Calculated properties

With PBEsol, we obtain for a (110) film of Au3CuIn2 (about 8 Å thick, with Al for the outermost In) a ⟨dNN⟩ of 2.700 Å, a distance between the outermost atomic planes of 5.003 Å and a distance from a substituted site to the nearest host atom in the film of 2.646 Å.

With LDA, we obtain for a Li atom occupying a Mg lattice site (site 1 of 7) in BaMg14Ga (space group Amm2) (1 out of 28) a density of electronic states g(E) within roughly 0.4 eV on either side of the Fermi level of 0.458 states/eV per atom.